SrMg2Rh (space group No. 160), (11-20) facet, 9.2 Å film by GGA-PBEsol → E_vac − E_F 3.25 eV
Ba2AgO4 (space group No. 139), (100) facet, 10.3 Å film by MS-PBEl → E_vac − E_F 4.01 eV